- Ga1 Ge3 Pd4 Sr2 in No. 115: r²SCAN width of the energy range where the principal components of Re ε differ in sign 0.00 eV, mean interband ε″ (800–2500 nm) 38
- Au1 Cu1 Se2 in No. 12: r2SCAN+rVV10 width of the energy range where the principal components of Re ε differ in sign 0.60 eV, mean interband ε″ (800–2500 nm) 18
- Au2 Ca1 La3 in No. 26: r²SCAN width of the energy range where the principal components of Re ε differ in sign 0.00 eV, mean interband ε″ (800–2500 nm) 35
- Ga2 Rh3 W1 in No. 123: r²SCAN width of the energy range where the principal components of Re ε differ in sign 0.00 eV, mean interband ε″ (800–2500 nm) 32